DFT results

formula, space group, system, theory, result
ScZrZn2 intermetallic, No. 123, "(110) facet, 4.6 Å slab", BLYP, average DOS within approximately ±0.2 eV of the Fermi level 1.583 states/eV per atom
ClCsHORb, No. 8, -, N12, theoretical maximum gap around the Fermi energy 3.394 eV; theoretical energy of the lowest unoccupied state relative to the highest occupied state 3.394 eV